DFT results

compound & space group & case & theory & volume [Å³ per atom] \\
\hline
TaPb2O4 & I4/mmm, tetragonal & pressure: 2 GPa & r2SCAN+rVV10 & 14.8 \\